First-principles data

[PET-OMAD-S (machine-learned potential)] TiZrHf₃Se₁₀, Sb_Se center (site 2 of 10) in a sheet, 1 in 20: substitution energy E_sub = 2.2 eV
[HSE06] Ag₂Sc₂Sr₂TeSe₅ (space group Cm, monoclinic): computed band gap = 1.8 eV
[HSE12s] SnAg₄Pd (space group C2/m, monoclinic), (010) facet, 6.4 Å film (remark: doubtful: it includes the strain energy of another functional's geometry): γ_surf = 0.8 J/m^2
[RS-DDH] MoSSe (space group P3m1, trigonal), Bi_Se center (site 3 of 3), 1 in 12 (remark: doubtful: the k-mesh, or the interpolation on it, may be too coarse): net spin magnetisation per cell = 0.500 μ_B, largest local spin magnetic moment μ_spin = 0.101 μ_B
[WC] YScAs (space group P4/nmm), (101) surface, 10.8 Å film (remark: doubtful: it includes the strain energy of another functional's geometry): γ_surf = 1.7 J/m^2
[r2SCAN] Zr₃Hf₄C₇ (space group R3m, rhombohedral): N(E) within ~0.4 eV of EF = 0.133 states/eV per atom
[r2SCAN] Ag2SnSbTe4 (space group P2/m), neutral Sn-on-Sb antisite, 32-atom cell, from the pure elements: energy of formation = -0.4 eV
[DD-r2SCANH] MgC₂ (magnesium dicarbide) (space group P4₂/mnm, tetragonal), Mo_Mg center, 1 in 16: computed ε(lowest unoccupied) − ε(highest occupied) = 2.580 eV, net spin magnetisation per cell = 2 μ_B, largest local spin magnetic moment μ_spin = 1.285 μ_B
[PBEsol] MnAl (manganese aluminum) (space group Pm3̄m, cubic), Zr_Mn center, 1 in 16: substitution energy E_sub = 0.9 eV
[r2SCAN] tetragonal scheelite BiVO4 (space group I41/a): C44 = 44.66 GPa, Poisson's ratio νH in the Hill approximation = 0.349, polycrystalline longitudinal sound velocity = 5.371 km/s, polycrystalline shear wave velocity = 2.587 km/s, θD from elastic constants = 371.0 K
[PBEsol] Ti3Ge2 (space group P4/mbm), (100) surface, 13.5 Å film: γ_surf = 2.5 J/m^2
[r2SCAN] Pd₂AsSe (space group P2₁/c, monoclinic), Va_As[0] center, 32-atom cell: N(E) within ~0.4 eV of EF = 0.450 states/eV per atom
[OFR2] Au3Sb2 (space group R-3m), Ga substituting for Sb, 1 in 14: N(E) within ~0.4 eV of EF = 0.441 states/eV per atom
[HSE06] Ba3Cr2O8 (space group R-3m), La substituting for Ba (6-fold site), 1 in 6 (remark: doubtful: the cells may differ in a second way, such as a distortion that only some of them made, so their differences needn't come from the stated change): N(E) within ~0.4 eV of EF = 0.094 states/eV per atom
[HSE06] wurtz-stannite Cu₂MgSiS₄, Ag_Cu center, 25% Ag: length of lattice vector a = 7.609 angstrom, length of lattice vector b = 6.583 angstrom, c-axis lattice parameter = 6.278 angstrom, doped-site bond distance d_avg, averaged over the 4 nearest neighbours = 2.524 angstrom, ΔV_atom/V_atom = 3.599 %
[r2SCAN] gamma-manganese monoselenide (remark: not the ground state): largest local spin magnetic moment μ_spin = 4.492 μ_B